First-principles data

- intermetallic Co5Ni2, (001) surface slab, slab thickness ca. 11 Å, Miller indices {210} in the underlying cubic lattice, Fe substitution at the outermost Co positions: HISS calculated band-gap energy 0.0 eV